Calculated properties

crystal	symmetry	system	method	vacuum work function [eV]
tetragonal BaZn2Al2	I4/mmm	(001) slab, Zn termination above 2 Al	DFT-r2SCAN	4.18